Computed values

bilayer of GaSe-type GaInS2 (S-In-Ga-S from the bottom) on HfSe2 in AbC AccA stacking, stacking written from the bottom layer up, anion sites capitalized, lattice mismatch fully accommodated by strain | rev-vdW-DF2 (remark: not checked against measurements) | absolute VBM position (referenced to the vacuum above) -5.364 eV | energy of the conduction band bottom with the top-side vacuum level set to zero -4.878 eV
(V_O + F) complex near the interface of a Hf₀.₅Zr₀.₅O₂/SiO₂ stack on a Si(001) substrate, 0.1 Å into amorphous Hf₀.₅Zr₀.₅O₂ from interface 2, the first SiO₂/Hf₀.₅Zr₀.₅O₂ interface | HISS (remark: one site in one model; the defect moves or rebonds away from this site; includes a wider rearrangement of the stack; a lower state of another sort isn't counted; a lower structure may be missing; not checked against measurements) | F binding energy with respect to the isolated atom, Fermi energy at the valence-band edge of Si (positive if binding is favourable) 4.84 eV | F binding energy with respect to the isolated atom, Fermi energy at the centre of the Si band gap (positive if binding is favourable) 5.54 eV
hexafluorobutadiene adsorbed on amorphous HfO2 with 6.7 F per nm², molecular adsorption, coverage 0.84 nm⁻² | r2SCAN+rVV10 (remark: one small patch, and a learned potential made the glass; the surface is metastable, as it has a lower form) | sum of the net atomic Bader charges over the adsorbate 0.02 e | shift in the local vacuum level above the surface upon adsorption -0.82 eV
Ru [Fm3̄m], under (001)[110] shear, all other stress components relaxed | RPBE (remark: not checked against measurements; in r2SCAN an instability sets in before the peak) | engineering shear strain at peak shear stress 21 %
monoclinic ZrO2 [P21/c], Ga on Zr's site next to Y on Zr's site, charge -2, atom: O with 1 Ga at 1.91 Å, 1 Zr at 2.08 Å and 1 Y at 2.22 Å, 1.9 Å from the defect | r²SCAN | ground-state partial charge on oxygen from Bader analysis -1.33 e | change in O Bader charge relative to the perfect crystal -0.03 e
amorphous indium gallium oxide with an atomic In:Ga ratio of 2:1, O atom (neighbours Ga at 1.88 Å (which has 5 O), Ga at 1.91 Å (5 O), In at 2.20 Å (6 O), In at 2.46 Å (6 O)), melt-quench model no. 7, without defects, 1 eV smearing, energy calibration from the experimental ZnO peak position | LAK with a full core hole on r2SCAN geometries (remark: not checked against measurements; a learned potential made the glass) | oxygen K-edge photoabsorption cross section at peak 1 of 3 1.21 Mb | O K-edge absorption cross section at the 2nd of 3 peaks 0.69 Mb | maximum cross-section of the 3rd of 3 peaks in the O K-edge absorption spectrum 0.62 Mb
reaction SiCl4* → SiCl3* + Cl* on Si-terminated PtSi(011) (axes b < a < c) precovered with 5.1 Cl per nm², 1.58 nm² surface supercell | harmonic transition-state theory on rev-vdW-DF2 (remark: this method missed its lab check on clean surfaces' barriers; the surface itself rearranges; the layer rearranges into a higher form than its reference, and a lower one may exist; the barrier may be too high, as the path starts above the reactants' lowest state) | 300 °C reverse rate constant per site at unit coverages, log10(k/s⁻¹) 6.2
Si–O bond cleavage in Si(OH)₃-OSi(OH)₃ (a cluster model of SiO₂) by H₃PO₄ in aqueous solution, microsolvated by 4 extra waters, 1 mol/L etchant, associative route | ωB97M-V/C-PCM//B3LYP-D4 (remark: this method missed its lab check) | free energy of the pre-reaction complex with respect to the isolated reactants at 25 °C 20.2 kJ/mol | relative Gibbs energy of TS1 (Si-O bond forming and H transfer, 25 °C, separated reactants taken as zero) 63.4 kJ/mol | Gibbs free energy of the intermediate (adduct) relative to the separated reactants at 25 °C 21.3 kJ/mol | relative Gibbs energy of TS2 at 25 °C (Si-O cleavage and 4 H transfers, separated reactants set to zero) 76.2 kJ/mol | G_rel of the product complex (25 °C, reference: infinitely separated reactants) 12.1 kJ/mol
hydroxylated α-cristobalite SiO₂(101) (single silanols, 4.9 OH/nm²), band of the Si-O stretch of OH bonded to Si (mixed with the motion of the slab's own bonds; bend of OH bonded to Si; 5 modes per cell) at the reacting site before the step O-Hf(C5H5)(OH)2* + H2O → O-Hf(OH)3* + CpH (earlier: HfCp(NMe2)3 binds at O-H and loses NMe2 as HNMe2, then H2O replaces the grafted group's NMe2 with OH, releasing HNMe2 (twice)), 1.6 nm² supercell | r2SCAN+rVV10 (remark: not checked against measurements) | integrated IR absorption intensity per cell, polarised along the surface normal 280 km/mol
the reaction Ir(acac)(CO)2* → Ir(acac)(CO)* + CO* on Ir(100), acac: acetylacetonate | harmonic transition-state theory on r2SCAN+rVV10//rev-vdW-DF2 (remark: the same calculation in rev-vdW-DF2 missed its lab check on barriers; the barrier may be too low, as DFT didn't follow the whole path; it probably has a faster way to split) | log10 k_fwd (s⁻¹) at 200 °C 12.5 | log10 k_fwd (s⁻¹) at 300 °C 12.7 | log10 k_fwd (s⁻¹) at 400 °C 12.9 | 300 °C reverse rate constant per site at unit coverages, log10(k/s⁻¹) 5.1 | log₁₀ of the surface reaction probability per collision from the gas phase at 300 °C 0.0
SiCl₄* dissociation into SiCl₃* and Cl* on Si-terminated Mo₃Si(110) with 14.8 preadsorbed F atoms per nm², 1.35 nm² surface supercell | r2SCAN+rVV10//rev-vdW-DF2 (remark: the same calculation in rev-vdW-DF2 missed its lab check on clean surfaces' barriers; the layer has a lower arrangement that the search missed; the barrier may be too high, as the path starts above the reactants' lowest state; the surface itself rearranges; the layer rearranges into a higher form than its reference, and a lower one may exist; may include a further rebuilding of the surface; no saddle was found on the path) | maximum energy along the proposed reaction path, relative to the gas-phase reactant 1.68 eV
the reaction NH3* + Cl* → NH2* + HCl* on Al/Cu-terminated η2-CuAl(001) (axes b < c < a) | harmonic transition-state theory on r2SCAN+rVV10//rev-vdW-DF2 (remark: the same calculation in rev-vdW-DF2 missed its lab check on barriers) | 300 °C reverse rate constant per site at unit coverages, log10(k/s⁻¹) 8.4
HfSiO₄ [I4₁/amd], Mn replacing Hf, charge 0, spin 3/2, about C2v symmetry, nucleus: O with 1 Si at 1.60 Å and 1 Hf at 2.00 Å, 2.81 Å from the atom with the most spin, mean of 2 alike | DD-PBE0 on HSE06 geometries | isotropic ¹⁷O HFCC -1.59 MHz | anisotropic ¹⁷O hyperfine coupling constant b (A∥ = a + 2b) -1.16 MHz | e²qQ/h for ¹⁷O -3.54 MHz | spin density integrated over the atom's Voronoi cell 0.012 electrons
the reaction 7/4 ZrI4(g) + 1/2 Si2Cl6(g) + 7/2 H2(g) → ZrSi(s) + 3/4 ZrCl4(g) + 7 HI(g) | rev-vdW-DF2 (remark: this method missed its lab check, putting depositions too far uphill) | ΔE_elec of reaction 5.03 eV | ΔG_rxn (200 °C, each gas at 1 bar) 3.42 eV | ΔG_rxn (300 °C, each gas at 1 bar) 3.13 eV | ΔG_rxn (400 °C, each gas at 1 bar) 2.84 eV
bare AlN(10-10), surface Al atom (bonded to 3 N, and to N of the adsorbate; level with the adsorbate-free surface's top heavy atom) beside reacted SiMe3(NHSiMe3) (split into C5H16NSi2 (on Al and N) and CH3 (on Al)), coverage 0.59 per nm² | r2SCAN+rVV10 (remark: other products may be lower) | d_min(Al–N) 1.79 Å | longest Al–N bond length 1.90 Å | Al–N bond length to the adsorbate 1.99 Å
zinc-blende InP, complex of O replacing P and O replacing P, charge +1, spin 1/2, about Cs symmetry, nucleus: P with 4 In at 2.56 to 2.57 Å, 6.65 Å from the atom with the most spin, mean of 2 alike | r2SCAN on HSE06 geometries (remark: this charge is never the stable one; the isotropic part lacks core polarization) | A_iso(³¹P) 15.3 MHz | ³¹P anisotropic hyperfine coupling constant b (A∥ = a + 2b) 4.03 MHz